Calculated properties

thermal ALD of CoSi2 on Si-terminated CoSi2(111) from Co(CO)3(NO), then SiH3N(CH3)2, doses: 10 Pa for 2 s then 100 Pa for 10 s, with 5 s purges
functional: a mean-field microkinetic model on optB88-vdW//rev-vdW-DF2 (worse than guessing on published processes)
remark: this model missed its lab check; the model has no sink for the precursor's carbon, so any that stays limits growth; saturation is unsure, as dense layers rebuild the surface; no growth of CoSi2, with solid Si3N4 favoured; that may be false, as this functional puts deposition too far uphill
net per-cycle Co growth at 200 °C: 0.015 atoms/nm²
net per-cycle Si growth at 200 °C: 0.030 atoms/nm²